Calculated properties

Crystal & Theory & Remark & In share of the LUMO [%] & Ga share of the LUMO [%] & Zn share of the LUMO [%] & O share of the LUMO [%] \\
\hline
amorphous quaternary In-Ga-Zn-O oxide, In:Ga:Zn = 3:1:1 by atom count & hybrid DFT (HSE06) & a learned potential made the glass & 34 & 6 & 8 & 52 \\
amorphous quaternary In-Ga-Zn-O oxide, In:Ga:Zn = 1:2:1 by atom count & hybrid DFT (HSE06) & a learned potential made the glass & 18 & 19 & 11 & 52 \\